Computed values

Formula, System, Method, Remark, Nuclear quadrupole interaction constant C_Q(¹¹⁵In) [MHz], η (EFG)
amorphous InGaZnO4 with a low mass density of 4.75 g cm⁻³, "In atom (neighbours O at 2.07, 2.08, 2.09, 2.26 and 2.49 Å; nearest metal Ga at 3.21 Å; 2.81 Å from the defect) at interstitial H (charge +1; as a hydroxyl; nearest metals In at 2.7 Å, In at 2.8 Å, Zn at 2.9 Å, In at 3.2 Å and In at 3.6 Å)", HSE06 on r2SCAN geometries, "such values missed their lab check, which had only other elements; a learned potential made the glass; includes a lasting rearrangement of the glass", 320, 0.70